{"compound": "Sc₃ZrB₈", "space_group": "P6/mmm", "method": "r²SCAN", "formation energy [eV/atom]": -0.94}
{"compound": "SrMg2Au4Zn", "space_group": "R-3m", "method": "r²SCAN", "mean Bader charge (Sr) [e]": 1.44, "mean Bader charge (Mg) [e]": 1.59, "mean Bader charge (Au) [e]": -1.28, "mean Bader charge (Zn) [e]": 0.51}
{"compound": "Sc₄Pd₂Ag", "space_group": "R3̄m", "method": "r²SCAN", "mean Bader charge (Sc) [e]": 1.49, "mean Bader charge (Pd) [e]": -2.34, "mean Bader charge (Ag) [e]": -1.29}
{"compound": "K₂LiAlH₆", "space_group": "R3̄m", "method": "r²SCAN", "bulk over shear modulus": 1.17, "longitudinal sound speed [km/s]": 6.14, "transverse sound speed [km/s]": 3.88, "mean sound speed [km/s]": 4.27, "Debye temperature [K]": 553, "minimum lattice thermal conductivity [W/(m K)]": 1.5}
{"compound": "V₆GaSi", "space_group": "Pm3̄", "method": "r²SCAN", "mean Bader basin volume (V) [Å³]": 11.7, "mean Bader basin volume (Ga) [Å³]": 17.0, "mean Bader basin volume (Si) [Å³]": 17.7}
{"compound": "C4H12Cl2FeO4", "space_group": "P21/c", "method": "r2SCAN+rVV10", "electrons per atom (filled shells, Fe 3d)": 6.2, "band centre from the valence band top (filled shells, Fe 3d) [eV]": -3.05, "electrons per atom (filled shells, H 1s)": 0.6, "band centre from the valence band top (filled shells, H 1s) [eV]": -7.55, "electrons per atom (filled shells, C 2p)": 2.7, "band centre from the valence band top (filled shells, C 2p) [eV]": -7.28}
{"compound": "Cs₂TlCrCl₆", "space_group": "Fm3̄m", "method": "r2SCAN+U+rVV10", "formation energy [eV/atom]": -1.78}
{"compound": "Pd₃Au₂Sn", "space_group": "Cmmm", "method": "r²SCAN", "mean Bader basin volume (Pd) [Å³]": 16.0, "mean Bader basin volume (Au) [Å³]": 18.3, "mean Bader basin volume (Sn) [Å³]": 15.4}